r²SCAN predicts that Au substituting for Fe (site 2 of 2) in MnFe6Ga in P-6m2 (1 in 18) (remark: doubtful: it includes the strain energy of another functional's geometry) has an energy of substitution of -1.0 eV. PBEsol predicts that a lanthanum atom occupying a neptunium lattice site (La_{Np}) in fcc NpH2 (site fraction 1/8) (remark: not the ground state) has an energy of substitution of -1.6 eV. SOGGA gives a lithium atom occupying a vanadium lattice site (Li_{V}) in kagome-staircase V2Ni3O8 (site fraction 1/4) (remark: doubtful: it includes the strain energy of another functional's geometry) an energy of substitution of 5.0 eV. r2SCAN+SOC gives a gallium atom occupying a molybdenum lattice site (Ga_{Mo}) in β-MoB2 in No. 166 (site fraction 1/8) an energy of substitution of 3.3 eV. HSE06 predicts that an antimony atom occupying a bismuth lattice site (Sb_{Bi}) in cubic Bi4Cu3La3 in No. 220 (site fraction 1/16) has an energy of substitution of -0.4 eV. HSE06 predicts that an iron atom occupying a nickel lattice site (Fe_{Ni}) (6-fold site) in hexagonal AlNiHf in No. 189 (site fraction 1/9) (remark: doubtful: it includes the strain energy of another functional's geometry) has an energy of substitution of 2.6 eV. PET-OMat-S (machine-learned potential) gives Sc substituting for Y in LaY2In9 in P4/mmm (1 in 4) an energy of substitution of 0.5 eV. r²SCAN predicts that Fe substituting for Si in stannite Cu2ZnSiTe4 in I-42m (1 in 4) has an energy of substitution of 0.4 eV. HSE06 predicts that Cd substituting for Mo in Mo3Al2C in P4132 (1 in 12) (remark: doubtful: it includes the strain energy of another functional's geometry) has an energy of substitution of 2.2 eV. r2SCAN+SOC gives Te substituting for Bi (site 2 of 2) in La6As2SbBi3 in P-1 (1 in 9) (remark: doubtful: it includes the strain energy of another functional's geometry) an energy of substitution of -1.6 eV. MS0 predicts that a bismuth atom occupying a selenium lattice site (Bi_{Se}) (site 3 of 7) in trigonal W2Ta2SSe7 in No. 156 (site fraction 1/21) (remark: doubtful: it includes the strain energy of another functional's geometry) has an energy of substitution of 2.4 eV. vdW-DF-C09 predicts that a gold atom occupying a palladium lattice site (Au_{Pd}) (10-fold site) in monoclinic Pd6Ca2Sb in No. 12 (site fraction 1/24) (remark: doubtful: it includes the strain energy of another functional's geometry) has an energy of substitution of 0.2 eV. HSE06 gives a nitrogen atom occupying a sulfur lattice site (N_{S}) (site 2 of 3) in gamma-Li3PS4 (site fraction 1/16) an energy of substitution of 2.5 eV. PBEsol predicts that a titanium atom occupying a hafnium lattice site (Ti_{Hf}) in cubic ordered Hf0.5Zr0.5Zn2 in No. 216 (site fraction 1/4) has an energy of substitution of -0.1 eV. HSE06 gives S substituting for Te in Cu2ZnGeTe4 in I-4 (1 in 16) (remark: doubtful: it includes the strain energy of another functional's geometry) an energy of substitution of -0.2 eV. PBEsol predicts that Hf substituting for Sc (site 3 of 4) in Sc5Ga3 in C2/m (1 in 20) has an energy of substitution of 0.2 eV.